| Crystal | Symmetry | System | Method | Remark | Base-10 logarithm of the solid solubility of bromine at 100 °C in atoms per matrix atom | Base-10 logarithm of the solid solubility of bromine at 400 °C in atoms per matrix atom | Base-10 logarithm of the solid solubility of bromine at 800 °C in atoms per matrix atom |
|---|---|---|---|---|---|---|---|
| Mo | Im3̄m, #229 | Br trapped at a vacancy, vacancies in equilibrium, under 1 bar of Br2, if no compound forms | PBEsol on rescaled r²SCAN geometries | not checked against measurements | -40.3 | -24.0 | -16.4 |